First-principles data

amorphous oxide of In and Ga in the atomic ratio 1:5, Ga atom (bonded to 5 O at 1.87 to 2.18 Å), defect-free quenched configuration #4 / LAK on r2SCAN geometries (remark: such values missed their lab check; a learned potential made the glass) / C_Q (e²qQ/h) of ⁷¹Ga: -18.5 MHz
amorphous form of Ga2O3, Ga atom (bonded to 4 O; 3.25 Å from the defect) at an O vacancy (charge +2; the missing O was bonded to 3 Ga; nearest metals Ga at 1.6 Å, Ga at 2.5 Å, Ga at 2.7 Å, Ga at 3.2 Å and Ga at 3.3 Å) / LAK on r2SCAN geometries (remark: such values missed their lab check; a learned potential made the glass) / C_Q (e²qQ/h) of ⁷¹Ga: 11.2 MHz
amorphous oxide of Ga and Zn in the atomic ratio 2:1, Ga atom (with a share of the trapped electrons; neighbours O at 1.85, 1.93 and 2.05 Å; nearest metal Zn at 2.54 Å; 1.77 Å from the defect) at an O vacancy holding one H (charge -1; as H on metal; the missing O was bonded to 2 Ga and 2 Zn; nearest metals Ga at 1.8 Å, Zn at 2.1 Å, Zn at 2.1 Å, Ga at 2.4 Å and Ga at 3.3 Å) / r2SCAN (remark: such values missed their lab check; a learned potential made the glass; metals trap two of the electrons; includes a lasting rearrangement of the glass) / C_Q (e²qQ/h) of ⁷¹Ga: 29.2 MHz / η (EFG): 0.81
amorphous oxide of In and Ga in the atomic ratio 1:2, Ga atom (bonded to 4 O; to 5 O without the defect; 2.30 Å from the defect) at an O vacancy with one H 2.3 Å away (charge -1; as H on metal; the missing O was bonded to 1 In and 3 Ga; the metals nearest to the vacant site are Ga at 1.6 Å, Ga at 1.7 Å, Ga at 2.3 Å, In at 2.7 Å and Ga at 3.3 Å) / HSE06 on r2SCAN geometries (remark: such values missed their lab check; a learned potential made the glass; metals trap two of the electrons, and in HSE06 such forms are almost never as stable as charge +1) / C_Q (e²qQ/h) of ⁷¹Ga: 32.1 MHz
amorphous oxide of Ga and Zn in the atomic ratio 5:1, Ga atom (bonded to 4 O; 2.74 Å from the defect) at an O vacancy (charge +2; the missing O was bonded to 3 Ga; nearest metals Ga at 2.1 Å, Ga at 2.6 Å, Ga at 2.7 Å, Ga at 2.9 Å and Ga at 3.8 Å) / LAK on r2SCAN geometries (remark: such values missed their lab check; a learned potential made the glass; includes a lasting rearrangement of the glass) / C_Q (e²qQ/h) of ⁷¹Ga: 8.7 MHz